{"compound": "ZrC", "space_group": "Fm-3m", "system": "Zr vacancy hopping, self-diffusion, rich limits set by the pure elements or spontaneous vacancies, ignoring other compounds", "method": "r2SCAN", "remark": "this method missed its lab check; a lower resting form isn't counted; diffusion in real samples may be far faster", "E_a for diffusion, equilibrium c_v, Zr-rich [eV]": 11.95, "E_a for diffusion, equilibrium c_v, C-rich [eV]": 10.81}
{"compound": "Ni2Al3", "space_group": "P-3m1", "system": "Hf migration by the vacancy mechanism, on Al's site, paired with a vacancy of Al, rich limits set by the pure elements or spontaneous vacancies, ignoring other compounds", "method": "r2SCAN", "remark": "this method missed its lab check; an upper bound; diffusion in real samples may be far faster", "E_a for diffusion, equilibrium c_v, Ni-rich [eV]": 2.74, "E_a for diffusion, equilibrium c_v, Al-rich [eV]": 3.81}
{"compound": "Nb", "space_group": "Im-3m", "system": "Ca diffusion by exchange with a vacancy, on Nb's site, paired with a vacancy of Nb", "method": "PBEsol on r2SCAN geometries", "remark": "the same calculation in r2SCAN missed its lab check on differences between solutes", "activation energy of diffusion with equilibrium vacancies [eV]": 2.81, "activation energy of diffusion at a fixed vacancy concentration [eV]": -0.05}
{"compound": "W2C", "space_group": "P-31m", "system": "La migration by the vacancy mechanism, on W's site, paired with a vacancy of W, rich limits set by the pure elements or spontaneous vacancies, ignoring other compounds", "method": "optB86b-vdW on r2SCAN geometries", "remark": "the same calculation in r2SCAN missed its lab check; diffusion in real samples may be far faster", "E_a for diffusion, equilibrium c_v, W-rich [eV]": 3.69, "E_a for diffusion, equilibrium c_v, C-rich [eV]": 3.61}
{"compound": "TiRu", "space_group": "Pm-3m", "system": "In diffusion by exchange with a vacancy, on Ru's site, paired with a vacancy of Ru, rich limits set by the pure elements or spontaneous vacancies, ignoring other compounds", "method": "optB86b-vdW on r2SCAN geometries", "remark": "the same calculation in r2SCAN missed its lab check; a structure wasn't relaxed in its final electronic state; an upper bound; diffusion in real samples may be far faster", "E_a for diffusion, equilibrium c_v, Ru-rich [eV]": 6.55, "E_a for diffusion, equilibrium c_v, Ti-rich [eV]": 5.03}
{"compound": "ZrSi2", "space_group": "Cmcm", "system": "Os diffusion by exchange with a vacancy, on Zr's site, paired with a vacancy of Zr, axes c < a < b, rich limits set by the pure elements or spontaneous vacancies, ignoring other compounds", "method": "PBEsol on r2SCAN geometries", "remark": "the same calculation in r2SCAN missed its lab check; an upper bound; diffusion in real samples may be far faster", "E_a for diffusion, equilibrium c_v, Zr-rich [eV]": 7.11, "E_a for diffusion, equilibrium c_v, Si-rich [eV]": 4.83}
{"compound": "MoN", "space_group": "Pnma", "system": "Nb migration by the vacancy mechanism, on Mo's site, paired with a vacancy of Mo, axes b < c < a, rich limits set by the pure elements or spontaneous vacancies, ignoring other compounds", "method": "optB86b-vdW on r2SCAN geometries", "remark": "the same calculation in r2SCAN missed its lab check; the perfect host can distort, which makes this less sure; diffusion in real samples may be far faster", "E_a for diffusion, equilibrium c_v, Mo-rich [eV]": 4.02, "E_a for diffusion, equilibrium c_v, N-rich [eV]": 2.95}
{"compound": "Ti3SiC2", "space_group": "P63/mmc", "system": "Mg diffusion by exchange with a vacancy, on Si's site, paired with a vacancy of Si", "method": "r2SCAN", "remark": "this method missed its lab check; diffusion in real samples may be far faster", "activation energy of diffusion with equilibrium vacancies, referenced to bulk Si [eV]": 3.27}
{"compound": "Al", "space_group": "Fm-3m", "system": "Fe diffusion by exchange with a vacancy, on Al's site, paired with a vacancy of Al", "method": "r2SCAN", "remark": "this method missed its lab check on differences between solutes", "activation energy of diffusion with equilibrium vacancies [eV]": 2.06, "activation energy of diffusion at a fixed vacancy concentration [eV]": 1.32}
{"compound": "IrO2", "space_group": "P42/mnm", "system": "La migration by the vacancy mechanism, on Ir's site, paired with a vacancy of Ir, rich limits set by the pure elements or spontaneous vacancies, ignoring other compounds", "method": "PBEsol on r2SCAN geometries", "remark": "the same calculation in r2SCAN missed its lab check; a structure wasn't relaxed in its final electronic state; diffusion in real samples may be far faster", "E_a for diffusion, equilibrium c_v, Ir-rich [eV]": 6.46, "E_a for diffusion, equilibrium c_v, O-rich [eV]": 3.81}
{"compound": "MoP", "space_group": "P-6m2", "system": "Nb diffusion by exchange with a vacancy, on Mo's site, paired with a vacancy of Mo, rich limits set by the pure elements or spontaneous vacancies, ignoring other compounds", "method": "PBEsol on r2SCAN geometries", "remark": "the same calculation in r2SCAN missed its lab check; a structure wasn't relaxed in its final electronic state; diffusion in real samples may be far faster", "E_a for diffusion, equilibrium c_v, Mo-rich [eV]": 6.60, "E_a for diffusion, equilibrium c_v, P-rich [eV]": 5.08}
{"compound": "W", "space_group": "Pm-3n", "system": "Ir migration by the vacancy mechanism, on W's site, paired with a vacancy of W", "method": "PBEsol on r2SCAN geometries", "remark": "the same calculation in r2SCAN missed its lab check on differences between solutes", "activation energy of diffusion with equilibrium vacancies [eV]": 6.85, "activation energy of diffusion at a fixed vacancy concentration [eV]": 3.10}
{"compound": "MoC", "space_group": "P-6m2", "system": "K diffusion by exchange with a vacancy, on Mo's site, paired with a vacancy of Mo, rich limits set by the pure elements or spontaneous vacancies, ignoring other compounds", "method": "RPBE on r2SCAN geometries", "remark": "the same calculation in r2SCAN missed its lab check; diffusion in real samples may be far faster", "E_a for diffusion, equilibrium c_v, Mo-rich [eV]": 6.89, "E_a for diffusion, equilibrium c_v, C-rich [eV]": 6.53}
{"compound": "AlOs", "space_group": "Pm-3m", "system": "Sb diffusion by exchange with a vacancy, on Os's site, paired with a vacancy of Os, rich limits set by the pure elements or spontaneous vacancies, ignoring other compounds", "method": "RPBE on r2SCAN geometries", "remark": "the same calculation in r2SCAN missed its lab check; an upper bound; diffusion in real samples may be far faster", "E_a for diffusion, equilibrium c_v, Os-rich [eV]": 3.93, "E_a for diffusion, equilibrium c_v, Al-rich [eV]": 3.20}
{"compound": "Mo3Si", "space_group": "Pm-3n", "system": "Na diffusion by exchange with a vacancy, on Mo's site, paired with a vacancy of Mo, rich limits set by the pure elements or spontaneous vacancies, ignoring other compounds", "method": "RPBE on r2SCAN geometries", "remark": "the same calculation in r2SCAN missed its lab check; diffusion in real samples may be far faster", "E_a for diffusion, equilibrium c_v, Mo-rich [eV]": 4.29, "E_a for diffusion, equilibrium c_v, Si-rich [eV]": 3.88}
{"compound": "AlV2C", "space_group": "P63/mmc", "system": "Cr diffusion by exchange with a vacancy, on Al's site, paired with a vacancy of Al", "method": "RPBE on r2SCAN geometries", "remark": "the same calculation in r2SCAN missed its lab check; diffusion in real samples may be far faster", "activation energy of diffusion with equilibrium vacancies, referenced to bulk Al [eV]": 3.65}
{"compound": "NbSi2", "space_group": "P6222", "system": "Sb diffusion by exchange with a vacancy, on Si's site, paired with a vacancy of Si, rich limits set by the pure elements or spontaneous vacancies, ignoring other compounds", "method": "RPBE on r2SCAN geometries", "remark": "the same calculation in r2SCAN missed its lab check; diffusion in real samples may be far faster", "E_a for diffusion, equilibrium c_v, Nb-rich [eV]": 2.01, "E_a for diffusion, equilibrium c_v, Si-rich [eV]": 2.80}
{"compound": "V2N", "space_group": "P-31m", "system": "Bi migration by the vacancy mechanism, on V's site, paired with a vacancy of V, rich limits set by the pure elements or spontaneous vacancies, ignoring other compounds", "method": "r2SCAN", "remark": "this method missed its lab check; diffusion in real samples may be far faster", "E_a for diffusion, equilibrium c_v, V-rich [eV]": 3.37, "E_a for diffusion, equilibrium c_v, N-rich [eV]": 1.73}
{"compound": "TiSi2", "space_group": "Fddd", "system": "K migration by the vacancy mechanism, on Si's site, paired with a vacancy of Si, axes a < b < c, rich limits set by the pure elements or spontaneous vacancies, ignoring other compounds", "method": "r2SCAN", "remark": "this method missed its lab check; diffusion in real samples may be far faster", "E_a for diffusion, equilibrium c_v, Ti-rich [eV]": 1.89, "E_a for diffusion, equilibrium c_v, Si-rich [eV]": 2.68}
{"compound": "Au", "space_group": "Fm-3m", "system": "Fe diffusion by exchange with a vacancy, on Au's site, paired with a vacancy of Au", "method": "optB86b-vdW on r2SCAN geometries", "remark": "the same calculation in r2SCAN missed its lab check on differences between solutes", "activation energy of diffusion with equilibrium vacancies [eV]": 1.44, "activation energy of diffusion at a fixed vacancy concentration [eV]": 0.83}
{"compound": "IrSi", "space_group": "Pnma", "system": "Mn migration by the vacancy mechanism, on Ir's site, paired with a vacancy of Ir, axes b < a < c, rich limits set by the pure elements or spontaneous vacancies, ignoring other compounds", "method": "RPBE on r2SCAN geometries", "remark": "the same calculation in r2SCAN missed its lab check; diffusion in real samples may be far faster", "E_a for diffusion, equilibrium c_v, Ir-rich [eV]": 4.06, "E_a for diffusion, equilibrium c_v, Si-rich [eV]": 2.74}
{"compound": "Hf", "space_group": "P63/mmc", "system": "Ga diffusion by exchange with a vacancy, on Hf's site, paired with a vacancy of Hf", "method": "RPBE on r2SCAN geometries", "remark": "the same calculation in r2SCAN missed its lab check on differences between solutes", "activation energy of diffusion with equilibrium vacancies [eV]": 3.02, "activation energy of diffusion at a fixed vacancy concentration [eV]": 0.77}
{"compound": "Al3Ru2", "space_group": "I4/mmm", "system": "Zn diffusion by exchange with a vacancy, on Al's site, paired with a vacancy of Al, rich limits set by the pure elements or spontaneous vacancies, ignoring other compounds", "method": "PBEsol on r2SCAN geometries", "remark": "the same calculation in r2SCAN missed its lab check; an upper bound; diffusion in real samples may be far faster", "E_a for diffusion, equilibrium c_v, Ru-rich [eV]": 2.86, "E_a for diffusion, equilibrium c_v, Al-rich [eV]": 3.98}
{"compound": "Ti", "space_group": "P63/mmc", "system": "Cd migration by the vacancy mechanism, on Ti's site, paired with a vacancy of Ti", "method": "PBEsol on r2SCAN geometries", "remark": "the same calculation in r2SCAN missed its lab check on differences between solutes; a structure wasn't relaxed in its final electronic state", "activation energy of diffusion with equilibrium vacancies [eV]": 2.65, "activation energy of diffusion at a fixed vacancy concentration [eV]": 0.44}